Calculated properties

Within DFT-r2SCAN, MnPt2Zn2Al2 (R-3m) is found to have a bulk modulus of 143 GPa.
CaCuGe3 (No. 223) was studied in DFT-r2SCAN, where its formation energy equals -0.15 eV per atom.